Relaxed structures from a DFT study of interstitial O near the interface of SiO2 on the polar faces of 4H-SiC

They can include metastable forms and reference structures, such as a clean host or a free molecule. Learned potentials proposed many of the starting structures, and made any amorphous part.

A periodic cell (C91H8O64Si120), relaxed in r2SCAN:
283
Lattice="11.0972 0 0 -0.4268 11.089 0 -0.8096 0.6209 25.9901" pbc="T T T"
O 5.305 8.956 0.227
C 4.046 4.62 0.5
C 4.921 1.713 0.649
C 3.106 7.537 0.635
C 5.433 10.296 0.558
C 0.953 5.275 0.727
C 6.172 6.696 0.707
C 8.235 9.027 0.705
C 10.857 0.098 0.765
C 8.029 1.097 0.763
C 1.89 2.361 0.762
C 10.043 3.056 0.776
C 7.059 3.845 0.775
C 9.179 6.061 0.807
C 0.175 8.278 0.8
C 2.334 10.532 0.762
Si 3.616 2.916 1.237
Si 2.718 5.801 1.175
Si 5.746 5.029 1.3
Si 7.828 7.295 1.343
Si 4.832 7.817 1.289
Si 1.895 8.789 1.347
Si 7.127 10.428 1.299
Si 4.434 0.052 1.364
Si 1.466 0.638 1.376
Si 6.612 2.168 1.357
Si 0.613 3.563 1.385
Si 8.75 4.306 1.382
Si -0.231 6.572 1.43
Si 9.971 9.485 1.372
Si 9.68 1.389 1.506
C 2.746 5.821 3.13
C 6.598 2.139 3.242
C 3.616 2.89 3.171
C 5.728 5.079 3.201
C 7.874 7.302 3.226
C 4.885 8.069 3.155
C 1.904 8.789 3.23
C 7.045 10.312 3.201
C 4.039 11.034 3.236
C 1.472 0.654 3.26
C 9.615 1.382 3.339
C 0.624 3.597 3.266
C 8.74 4.343 3.258
C -0.222 6.559 3.285
C 9.999 9.508 3.257
Si 2.341 4.111 3.834
Si 7.439 5.577 3.85
Si 4.449 6.319 3.812
Si 6.599 8.562 3.81
Si 3.607 9.298 3.836
Si 6.175 0.422 3.865
Si 3.183 1.171 3.862
Si 0.22 1.885 3.928
Si 8.304 2.622 3.892
Si 5.307 3.367 3.855
Si 10.448 4.832 3.891
Si 1.496 7.057 3.851
Si 9.58 7.791 3.883
Si 0.62 10.013 3.878
Si 8.738 10.744 3.906
C 2.345 4.116 5.743
C 7.444 5.585 5.743
C 4.457 6.338 5.717
C 1.493 7.063 5.746
C 6.589 8.557 5.718
C 3.613 9.293 5.74
C 6.172 0.409 5.755
C 3.185 1.163 5.763
C 0.206 1.889 5.801
C 8.299 2.623 5.773
C 5.313 3.368 5.752
C 10.445 4.84 5.771
C 9.585 7.798 5.767
C 0.623 10.02 5.773
C 8.729 10.748 5.784
Si 1.484 0.659 6.408
Si 9.582 1.388 6.392
Si 6.588 2.129 6.383
Si 3.613 2.883 6.394
Si 0.641 3.621 6.388
Si 8.729 4.353 6.375
Si 5.731 5.102 6.359
Si 2.764 5.837 6.382
Si -0.216 6.57 6.373
Si 7.864 7.319 6.357
Si 4.887 8.061 6.363
Si 1.911 8.789 6.384
Si 10.013 9.522 6.401
Si 7.017 10.268 6.392
Si 4.039 11.015 6.387
C 5.727 5.108 8.244
C -0.212 6.577 8.249
C 7.862 7.328 8.236
C 1.48 0.664 8.296
C 9.579 1.387 8.263
C 6.583 2.122 8.265
C 3.614 2.88 8.291
C 0.645 3.624 8.265
C 8.731 4.354 8.252
C 2.762 5.838 8.281
C 4.888 8.06 8.261
C 1.91 8.793 8.277
C 10.013 9.53 8.285
C 7.016 10.274 8.286
C 4.035 11.014 8.286
Si 6.993 3.854 8.843
Si 9.162 6.111 8.831
Si 7.875 0.913 8.92
Si 4.883 1.646 8.944
Si 1.91 2.397 8.931
Si 10.039 3.103 8.858
Si 4.034 4.604 8.922
Si 1.054 5.343 8.915
Si 6.164 6.828 8.891
Si 3.191 7.563 8.918
Si 0.2 8.297 8.905
Si 8.297 9.041 8.907
Si 5.31 9.779 8.923
Si 2.333 10.518 8.919
Si -0.663 11.261 8.914
C 10.05 3.094 10.719
C 6.984 3.847 10.694
C 9.161 6.119 10.681
C 7.878 0.92 10.831
C 1.907 2.408 10.837
C 4.037 4.608 10.83
C 1.051 5.342 10.826
C 6.165 6.829 10.79
C 3.193 7.567 10.825
C 0.194 8.294 10.796
C 8.296 9.043 10.802
C 5.309 9.782 10.828
C 2.327 10.522 10.808
C -0.668 11.272 10.806
C 4.88 1.648 10.873
Si 8.731 4.354 11.113
Si 1.472 0.673 11.418
Si 5.77 5.092 11.399
Si -0.259 6.561 11.407
Si 7.881 7.298 11.399
Si 1.896 8.798 11.428
Si 10.013 9.541 11.406
Si 7.02 10.277 11.448
Si 9.586 1.424 11.461
Si 6.605 2.162 11.459
Si 3.6 2.899 11.508
Si 0.603 3.621 11.465
Si 2.764 5.843 11.463
Si 4.901 8.059 11.471
Si 4.021 10.996 11.486
C 8.737 4.34 12.838
C 1.476 0.677 13.274
C 5.813 5.081 13.28
C -0.288 6.535 13.311
C 7.898 7.272 13.297
C 1.876 8.797 13.303
C 10.014 9.558 13.276
C 7.019 10.28 13.336
C 9.583 1.453 13.438
C 6.618 2.177 13.394
C 0.564 3.627 13.418
C 2.781 5.86 13.369
C 4.916 8.056 13.415
C 4.018 10.98 13.408
C 3.581 2.921 13.472
Si 7.634 5.439 13.813
Si 8.354 2.88 13.895
Si 10.193 4.794 13.865
Si 4.551 6.3 13.934
Si 1.419 7.074 13.908
Si 9.593 7.816 13.864
Si 0.615 10.046 13.898
Si 8.727 10.779 13.94
Si 6.167 0.428 13.974
Si 3.162 1.147 13.972
Si 0.224 1.875 14
Si 5.346 3.414 13.975
Si 6.659 8.528 13.976
Si 3.554 9.218 14.043
Si 2.245 4.196 14.053
C 8.717 4.408 15.163
H 1.258 7.149 15.355
O 9.532 7.953 15.496
O 0.665 10.216 15.545
O 6.054 0.431 15.59
O 2.956 1.026 15.604
O 5.508 3.63 15.607
O 4.787 6.169 15.564
O 6.983 8.572 15.611
O 8.731 10.528 15.573
O 0.43 1.666 15.661
O 1.99 4.485 15.669
O 3.321 8.949 15.662
Si 8.481 9.018 16.145
Si 1.528 0.55 16.232
H 8.697 4.45 16.248
Si 5.181 4.92 16.533
Si 6.211 0.766 17.149
H 10.402 1.777 17.079
Si 2.393 5.14 17.107
O 2.438 6.756 17.103
Si 3.068 8.255 17.123
O 7.441 1.8 17.306
O 3.874 4.574 17.42
O 4.874 1.491 17.728
O 6.271 5.294 17.66
O 8.744 8.982 17.713
O 1.641 0.426 17.833
O 4.528 8.196 17.8
O 10.012 1.554 17.936
O 6.056 10.43 17.888
O 2.072 9.113 18.072
O 1.489 4.591 18.33
Si 8.603 2.176 18.368
O 8.718 3.799 18.503
O 8.941 6.506 18.697
Si 5.562 9.084 18.653
Si 8.377 8.008 18.946
Si 1.461 10.335 18.946
Si 4.548 2.236 19.135
O 6.765 8.082 19.051
O 2.986 2.619 19.284
Si 5.88 5.056 19.258
O 5.483 3.501 19.418
Si 8.699 5.097 19.476
Si 1.874 3.719 19.658
H 4.83 5.953 19.729
O 0.046 10.029 19.654
O 8.164 1.475 19.76
O 4.837 9.56 20.004
O 7.227 5.246 20.136
O 0.522 3.008 20.2
O 2.488 10.686 20.169
O 4.969 1.169 20.262
O 9.024 8.611 20.283
O 9.803 4.89 20.63
Si 4.04 10.785 20.67
Si 10.072 9.713 20.823
O 2.422 4.679 20.874
Si 8.66 1.198 21.265
Si -0.522 3.625 21.292
O 9.24 11.013 21.313
O 9.511 2.504 21.726
O 1.03 6.728 21.743
O -0.26 9.044 22.083
O 7.33 0.981 22.178
Si 1.639 5.281 22.169
O 4.481 10.727 22.227
O 0.402 4.245 22.493
Si 0.165 7.65 22.757
Si 5.615 11.566 23.044
O 9.944 6.789 23.193
O 2.512 5.559 23.501
O 5.254 1.632 23.838
O 8.847 4.444 24.091
O 1.086 7.919 24.063
O 3.983 3.687 24.163
O 3.857 7.971 24.237
O 6.177 10.656 24.233
O 9.793 2.009 24.314
O 5.117 5.903 24.307
O 6.632 8.231 24.307
O 2.646 1.517 24.366
O 2.412 10.053 24.352
O 8.701 10.35 24.358
O 0.011 11.189 24.35
Si 9.587 5.869 24.465
Si 3.66 5.179 24.585
Si 4.06 2.219 24.743
Si 5.298 7.442 24.825
Si 2.426 8.494 24.773
Si 7.277 9.665 24.835
Si 1.521 11.259 24.905
Si 9.641 11.597 24.889
Si 8.836 3.111 25.041
O 7.485 2.138 25.344
O -0.1 5.652 25.285
O 8.54 6.75 25.347
H 4.751 11.436 25.604
H 1.002 2.999 25.657
H 6.262 4.465 25.671
H -0.649 8.849 25.695

A periodic cell (C91H8O64Si120, charge -1, net moment 1 μB), relaxed in r2SCAN:
283
Lattice="11.0972 0 0 -0.4268 11.089 0 -0.8096 0.6209 25.9901" pbc="T T T"
C 4.037 4.67 0.507
C 3.135 7.652 0.624
C 4.924 1.677 0.662
C 0.933 5.323 0.724
C 6.129 6.9 0.698
C 8.259 9.075 0.704
C 2.316 10.599 0.729
C 10.829 0.161 0.771
C 7.926 1.076 0.782
C 1.873 2.416 0.755
C 9.979 3.081 0.794
C 7.01 3.927 0.791
C 9.156 6.111 0.805
C 0.165 8.33 0.793
C 5.316 9.815 0.85
Si 3.626 2.919 1.218
Si 2.725 5.878 1.154
Si 5.712 5.164 1.288
Si 7.827 7.365 1.338
Si 4.842 8.099 1.342
Si 1.881 8.873 1.315
Si 7.025 10.356 1.303
Si 4.026 11.08 1.331
Si 1.458 0.685 1.351
Si 6.554 2.212 1.365
Si 0.582 3.599 1.374
Si 8.712 4.355 1.388
Si -0.248 6.624 1.419
Si 9.968 9.545 1.365
Si 9.612 1.397 1.505
C 2.728 5.867 3.123
C 3.602 2.926 3.167
C 5.709 5.14 3.199
C 7.856 7.35 3.231
C 4.854 8.09 3.231
C 1.889 8.836 3.222
C 7.022 10.34 3.218
C 4.022 11.06 3.242
C 1.457 0.695 3.252
C 9.586 1.417 3.344
C 6.577 2.184 3.258
C 0.6 3.632 3.261
C 8.718 4.388 3.266
C -0.24 6.601 3.28
C 9.986 9.551 3.257
Si 3.174 1.202 3.846
Si 5.289 3.413 3.844
Si 2.324 4.147 3.813
Si 7.419 5.624 3.85
Si 4.426 6.362 3.823
Si 1.481 7.102 3.837
Si 6.571 8.596 3.837
Si 6.15 0.457 3.864
Si 0.2 1.918 3.915
Si 8.281 2.661 3.892
Si 10.43 4.871 3.883
Si 9.565 7.834 3.878
Si 3.588 9.338 3.858
Si 0.608 10.056 3.869
Si 8.715 10.778 3.904
C 2.329 4.147 5.736
C 7.428 5.619 5.749
C 4.439 6.362 5.734
C 1.48 7.096 5.744
C 6.576 8.585 5.743
C 6.158 0.439 5.764
C 3.173 1.194 5.762
C 0.191 1.918 5.797
C 8.286 2.655 5.779
C 5.299 3.404 5.752
C 10.431 4.872 5.77
C 9.572 7.83 5.769
C 3.594 9.325 5.763
C 0.61 10.052 5.774
C 8.714 10.777 5.788
Si 1.472 0.69 6.4
Si 9.57 1.418 6.387
Si 6.574 2.16 6.379
Si 3.599 2.913 6.384
Si 0.628 3.65 6.378
Si 8.716 4.384 6.372
Si 5.716 5.132 6.362
Si 2.748 5.864 6.379
Si -0.228 6.601 6.367
Si 7.853 7.349 6.362
Si 4.87 8.087 6.37
Si 1.896 8.819 6.385
Si 10.001 9.553 6.397
Si 7.003 10.299 6.396
Si 4.024 11.047 6.389
C 7.855 7.35 8.244
C 1.471 0.688 8.297
C 9.57 1.41 8.265
C 6.574 2.146 8.268
C 3.605 2.904 8.291
C 0.635 3.647 8.264
C 8.723 4.377 8.256
C 5.719 5.13 8.251
C 2.75 5.86 8.284
C -0.221 6.601 8.25
C 4.878 8.082 8.271
C 1.899 8.815 8.283
C 10.004 9.553 8.288
C 7.007 10.298 8.294
C 4.026 11.039 8.293
Si 6.986 3.876 8.844
Si 9.155 6.132 8.832
Si 7.867 0.935 8.92
Si 4.875 1.669 8.942
Si 1.902 2.418 8.927
Si 10.032 3.124 8.856
Si 4.026 4.626 8.92
Si 1.045 5.364 8.913
Si 6.157 6.849 8.892
Si 3.181 7.583 8.919
Si 0.191 8.318 8.905
Si 8.29 9.063 8.907
Si 5.301 9.801 8.925
Si 2.324 10.54 8.918
Si -0.671 11.284 8.912
C 10.046 3.108 10.721
C 6.981 3.862 10.698
C 9.158 6.132 10.685
C 7.874 0.935 10.835
C 1.903 2.422 10.838
C 4.033 4.622 10.832
C 1.047 5.356 10.827
C 6.162 6.843 10.793
C 3.189 7.581 10.829
C 0.19 8.308 10.8
C 8.293 9.057 10.805
C 5.306 9.797 10.833
C 2.323 10.536 10.81
C -0.672 11.287 10.809
C 4.876 1.663 10.875
Si 8.728 4.367 11.114
Si 1.469 0.687 11.418
Si 5.767 5.105 11.398
Si -0.261 6.574 11.406
Si 7.878 7.311 11.397
Si 1.893 8.811 11.428
Si 10.01 9.555 11.407
Si 7.018 10.29 11.448
Si 9.584 1.437 11.463
Si 6.602 2.175 11.46
Si 3.597 2.913 11.507
Si 0.6 3.634 11.464
Si 2.76 5.857 11.463
Si 4.899 8.072 11.471
Si 4.018 11.01 11.485
C 8.737 4.346 12.84
C 1.477 0.684 13.276
C 5.814 5.087 13.281
C -0.285 6.542 13.311
C 7.9 7.278 13.296
C 1.878 8.804 13.306
C 10.016 9.566 13.279
C 7.023 10.284 13.338
C 9.584 1.459 13.45
C 6.619 2.181 13.397
C 0.564 3.634 13.42
C 2.782 5.867 13.372
C 4.92 8.061 13.415
C 4.019 10.986 13.408
C 3.582 2.927 13.474
Si 7.635 5.446 13.813
Si 8.354 2.886 13.899
Si 10.194 4.801 13.866
Si 4.554 6.305 13.936
Si 1.42 7.081 13.911
Si 9.596 7.822 13.861
Si 0.618 10.052 13.898
Si 8.729 10.782 13.95
Si 6.17 0.428 13.971
Si 3.164 1.151 13.975
Si 0.23 1.88 14.004
Si 5.348 3.418 13.974
Si 6.663 8.532 13.977
Si 3.559 9.221 14.043
Si 2.247 4.201 14.051
C 8.718 4.416 15.165
H 1.26 7.155 15.358
O 9.541 7.947 15.493
O 0.671 10.213 15.545
O 6.066 0.397 15.586
O 2.964 1.02 15.608
O 5.518 3.628 15.606
O 4.796 6.166 15.566
O 6.99 8.562 15.611
O 8.734 10.515 15.583
O 0.45 1.667 15.664
O 1.997 4.48 15.668
O 3.343 8.933 15.661
Si 1.539 0.54 16.243
Si 8.488 9.003 16.153
H 8.697 4.456 16.251
Si 5.193 4.916 16.535
H 10.428 1.785 17.034
Si 6.239 0.712 17.147
Si 2.404 5.122 17.108
O 2.451 6.739 17.105
Si 3.111 8.227 17.12
O 7.469 1.746 17.296
O 3.887 4.564 17.417
O 4.902 1.429 17.725
O 6.283 5.28 17.664
O 8.762 8.932 17.719
O 4.577 8.143 17.785
O 1.23 11.479 17.84
O 10.05 1.525 17.886
O 6.094 10.374 17.875
O 2.139 9.098 18.073
O 1.504 4.551 18.321
Si 8.638 2.107 18.357
O 8.718 3.73 18.509
O 8.955 6.436 18.689
Si 5.596 9.037 18.656
Si 8.413 7.946 18.954
Si 1.509 10.302 18.955
Si 4.573 2.179 19.128
O 6.801 8.044 19.074
O 3.005 2.551 19.23
Si 5.896 5.012 19.261
O 5.498 3.456 19.388
Si 8.716 5.03 19.481
Si 1.892 3.643 19.628
O 8.236 1.348 19.724
H 4.847 5.904 19.745
O 0.108 9.934 19.654
O 4.848 9.518 19.988
O 0.533 2.933 20.147
O 7.244 5.193 20.139
O 2.525 10.665 20.179
O 5.005 1.128 20.262
O 9.098 8.514 20.285
O 9.821 4.805 20.626
Si 4.08 10.746 20.691
Si -0.941 9.603 20.842
O 2.459 4.563 20.855
Si 8.724 1.072 21.24
Si -0.498 3.527 21.266
O 9.332 10.912 21.303
O 9.544 2.4 21.687
O 1.047 6.575 21.72
O 7.404 0.808 22.125
O -0.166 8.919 22.088
Si 1.672 5.139 22.163
O 4.542 10.668 22.233
O 0.426 4.115 22.472
Si 0.217 7.504 22.76
Si 5.639 11.603 23.026
O 9.936 6.727 23.169
O 5.355 1.849 23.526
O 2.564 5.359 23.477
O 8.713 4.497 24.124
O 1.175 7.587 24.067
O 2.541 1.778 24.165
O 1.81 9.914 24.15
O 9.631 2.079 24.305
O 5.008 6.096 24.288
O 3.882 8.34 24.297
O 6.609 8.364 24.283
O 6.164 10.811 24.337
O 4.243 3.699 24.384
O 8.723 10.427 24.35
O 0.025 11.516 24.376
Si 9.523 5.884 24.477
Si 3.699 5.147 24.62
Si 4.157 2.094 24.673
Si 2.323 8.525 24.739
Si 5.253 7.61 24.816
Si 7.293 9.775 24.837
Si 1.624 11.383 24.822
O 3.485 11.46 24.846
Si 10.066 0.622 24.887
Si 8.701 3.157 25.066
O -0.177 5.628 25.302
O 8.517 6.83 25.342
O 7.352 2.194 25.377
H 0.992 3.036 25.648
H 6.217 4.515 25.686
H -0.67 8.916 25.686
H 4.537 10.393 25.739

A periodic cell (C91H8O64Si120), relaxed in r2SCAN:
283
Lattice="11.0972 0 0 -0.4268 11.089 0 -0.8096 0.6209 25.9901" pbc="T T T"
C 4.039 4.646 0.5
C 3.145 7.643 0.612
C 4.921 1.635 0.656
C 1.869 2.392 0.744
C 0.938 5.31 0.715
C 6.123 6.883 0.694
C 8.251 9.049 0.691
C 2.315 10.563 0.728
C 10.826 0.134 0.759
C 7.932 1.062 0.754
C 9.984 3.065 0.784
C 7.006 3.904 0.786
C 9.155 6.09 0.803
C 0.163 8.307 0.795
C 5.26 9.852 0.84
Si 3.611 2.906 1.221
Si 2.727 5.865 1.152
Si 5.71 5.145 1.293
Si 7.823 7.34 1.344
Si 4.84 8.087 1.349
Si 1.879 8.835 1.332
Si 7.02 10.348 1.286
Si 1.448 0.668 1.355
Si 6.568 2.191 1.367
Si 0.583 3.587 1.373
Si 8.712 4.336 1.386
Si -0.25 6.601 1.424
Si 9.964 9.519 1.368
Si 3.992 11.081 1.424
Si 9.612 1.382 1.499
C 2.726 5.857 3.116
C 1.449 0.681 3.247
C 6.57 2.167 3.25
C 3.597 2.912 3.16
C 5.704 5.127 3.195
C 7.85 7.335 3.228
C 4.851 8.085 3.229
C 1.884 8.82 3.226
C 7.005 10.323 3.199
C 9.578 1.402 3.333
C 0.597 3.619 3.255
C 8.713 4.373 3.26
C -0.244 6.586 3.28
C 9.977 9.536 3.252
C 3.999 11.059 3.283
Si 5.284 3.403 3.847
Si 2.318 4.14 3.814
Si 4.422 6.352 3.826
Si 1.475 7.086 3.844
Si 6.567 8.582 3.842
Si 6.145 0.447 3.875
Si 3.153 1.201 3.872
Si 0.19 1.907 3.915
Si 8.277 2.649 3.893
Si 10.425 4.857 3.886
Si 7.415 5.609 3.853
Si 9.56 7.818 3.882
Si 3.579 9.321 3.876
Si 0.598 10.041 3.874
Si 8.704 10.764 3.9
C 5.292 3.395 5.748
C 2.323 4.14 5.731
C 7.423 5.61 5.746
C 4.433 6.355 5.731
C 1.474 7.087 5.744
C 6.57 8.578 5.74
C 6.151 0.431 5.764
C 3.16 1.191 5.771
C 0.182 1.91 5.792
C 8.279 2.647 5.773
C 10.425 4.863 5.767
C 9.565 7.821 5.767
C 3.587 9.316 5.768
C 0.603 10.044 5.772
C 8.705 10.768 5.78
Si 1.46 0.683 6.409
Si 9.561 1.41 6.388
Si 6.567 2.153 6.384
Si 3.592 2.91 6.393
Si 0.622 3.642 6.381
Si 8.71 4.376 6.375
Si 5.711 5.125 6.365
Si 2.742 5.858 6.383
Si -0.234 6.592 6.371
Si 7.847 7.341 6.366
Si 4.865 8.079 6.377
Si 1.887 8.811 6.393
Si 9.993 9.545 6.4
Si 6.997 10.291 6.402
Si 4.016 11.041 6.397
C 5.712 5.127 8.249
C -0.228 6.597 8.249
C 7.848 7.347 8.243
C 1.463 0.684 8.298
C 9.562 1.406 8.262
C 6.567 2.143 8.266
C 3.598 2.902 8.292
C 0.629 3.643 8.261
C 8.717 4.373 8.253
C 2.744 5.857 8.283
C 4.872 8.078 8.272
C 1.891 8.812 8.284
C 9.997 9.55 8.286
C 7 10.294 8.293
C 4.019 11.036 8.293
Si 6.979 3.874 8.845
Si 9.149 6.129 8.834
Si 7.86 0.933 8.922
Si 4.868 1.668 8.946
Si 1.895 2.416 8.931
Si 10.025 3.121 8.857
Si 4.019 4.625 8.925
Si 1.038 5.361 8.916
Si 6.151 6.846 8.896
Si 3.174 7.581 8.923
Si 0.183 8.315 8.908
Si 8.283 9.06 8.91
Si 5.294 9.799 8.928
Si 2.316 10.537 8.922
Si -0.679 11.281 8.916
C 10.04 3.11 10.719
C 6.974 3.863 10.697
C 9.151 6.134 10.684
C 7.868 0.937 10.834
C 1.896 2.424 10.838
C 4.027 4.624 10.832
C 1.04 5.358 10.827
C 6.156 6.844 10.794
C 3.182 7.582 10.83
C 0.182 8.31 10.8
C 8.286 9.059 10.806
C 5.299 9.798 10.833
C 2.316 10.538 10.811
C -0.679 11.288 10.808
C 4.869 1.665 10.875
Si 8.722 4.369 11.115
Si 1.462 0.689 11.42
Si 5.761 5.107 11.401
Si -0.268 6.576 11.409
Si 7.872 7.313 11.401
Si 1.886 8.813 11.431
Si 10.003 9.557 11.409
Si 9.577 1.44 11.464
Si 6.596 2.178 11.461
Si 3.591 2.915 11.509
Si 0.593 3.637 11.466
Si 2.754 5.859 11.465
Si 4.892 8.075 11.474
Si 7.011 10.293 11.45
Si 4.011 11.012 11.487
C 8.731 4.352 12.84
C 1.471 0.689 13.277
C 5.808 5.093 13.281
C -0.293 6.548 13.313
C 7.893 7.284 13.299
C 1.871 8.809 13.307
C 10.009 9.572 13.28
C 7.015 10.292 13.338
C 9.578 1.466 13.445
C 6.612 2.188 13.396
C 0.558 3.64 13.421
C 2.776 5.873 13.372
C 4.913 8.068 13.417
C 4.013 10.993 13.408
C 3.576 2.933 13.473
Si 7.628 5.451 13.814
Si 8.348 2.892 13.898
Si 10.188 4.807 13.867
Si 4.548 6.312 13.936
Si 1.413 7.086 13.912
Si 9.589 7.829 13.865
Si 0.611 10.058 13.901
Si 8.723 10.791 13.945
Si 6.163 0.437 13.972
Si 3.159 1.158 13.975
Si 0.223 1.887 14.003
Si 5.341 3.425 13.975
Si 6.656 8.54 13.98
Si 3.551 9.229 14.043
Si 2.243 4.208 14.053
C 8.711 4.422 15.165
H 1.253 7.159 15.36
O 9.533 7.962 15.497
O 0.665 10.224 15.549
O 6.057 0.425 15.588
O 2.96 1.032 15.608
O 5.51 3.637 15.607
O 4.792 6.178 15.566
O 6.985 8.58 15.615
O 8.729 10.536 15.579
O 0.442 1.677 15.663
O 2 4.491 15.671
O 3.331 8.956 15.662
Si 8.484 9.025 16.15
Si 1.534 0.554 16.239
H 8.691 4.464 16.25
Si 5.192 4.928 16.533
H 10.433 1.799 17.034
Si 6.238 0.75 17.145
Si 2.408 5.144 17.105
O 2.452 6.761 17.105
Si 3.098 8.253 17.121
O 7.465 1.79 17.291
O 3.889 4.584 17.425
O 4.904 1.465 17.74
O 6.288 5.296 17.658
O 8.761 8.979 17.717
O 4.565 8.182 17.785
O 1.227 11.506 17.84
O 10.049 1.562 17.891
O 6.096 10.415 17.88
O 2.121 9.116 18.081
Si 8.639 2.164 18.34
O 1.507 4.584 18.326
O 8.735 3.785 18.494
Si 5.594 9.071 18.644
O 8.967 6.491 18.686
Si 8.408 7.995 18.947
Si 1.497 10.33 18.952
Si 4.581 2.223 19.139
O 6.796 8.074 19.062
O 3.017 2.6 19.264
Si 5.907 5.048 19.257
O 5.514 3.491 19.411
Si 8.727 5.083 19.467
Si 1.905 3.699 19.639
O 8.228 1.433 19.725
H 4.859 5.94 19.739
O 0.096 9.99 19.669
O 4.855 9.552 19.985
O 7.258 5.235 20.132
O 0.554 2.984 20.174
O 2.521 10.693 20.176
O 5.002 1.167 20.282
O 9.072 8.576 20.288
O 9.837 4.868 20.615
Si 4.074 10.775 20.669
Si -0.97 9.667 20.839
O 2.458 4.645 20.861
Si 8.734 1.165 21.227
Si -0.484 3.601 21.267
O 9.299 10.977 21.311
O 9.559 2.475 21.699
O 1.045 6.672 21.735
O 7.399 0.96 22.133
O -0.216 8.993 22.108
Si 1.67 5.233 22.159
O 4.554 10.696 22.221
O 0.432 4.2 22.48
Si 0.181 7.579 22.765
Si 5.676 11.602 22.984
O 9.924 6.758 23.171
O 2.558 5.478 23.482
O 5.3 1.662 23.746
O 8.743 4.486 24.112
O 1.105 7.72 24.093
O 2.042 9.983 24.127
O 3.873 8.165 24.239
O 6.241 10.717 24.228
O 2.704 1.509 24.304
O 9.652 2.052 24.298
O 4.106 3.676 24.278
O 5.071 5.993 24.317
O 6.616 8.29 24.279
O 8.742 10.365 24.34
O -0.022 11.416 24.328
Si 9.538 5.884 24.466
Si 3.678 5.159 24.609
Si 4.126 2.151 24.746
Si 2.365 8.528 24.732
Si 5.268 7.526 24.813
Si 7.336 9.679 24.825
Si 1.496 11.299 24.85
H 4.857 10.518 24.878
Si 9.603 11.674 24.884
Si 8.727 3.149 25.054
O -0.159 5.629 25.289
O 8.525 6.815 25.343
O 7.376 2.176 25.353
O 4.069 10.646 25.445
H 0.983 3.023 25.637
H 6.221 4.504 25.682
H -0.665 8.883 25.689
